According to r2SCAN+rVV10 with HSE06 band edges, the tetragonal SnO<sub>2</sub>(101)/orthorhombic Si<sub>2</sub>N<sub>2</sub>O(100) heterojunction, coincidence cell 2 has a valence band discontinuity ΔE<sub>v</sub> (positive if higher in the film) of -0.934 eV and a conduction band discontinuity ΔE<sub>c</sub> (positive if higher in the film) of -4.73 eV.